[Stillinger-Weber (force field)] Cd3ZnSTe3 (R3m, rhombohedral), (11-20) surface, 11.0 Å thick layer: surface energy per unit area = 0.63 J m-2
[hybrid DFT (HSE06)] Ti3Cu2O (P4132), (001) surface, 10.0 Å film (remark: doubtful: it includes the strain energy of another functional's geometry): surface energy per unit area = 2.04 J m-2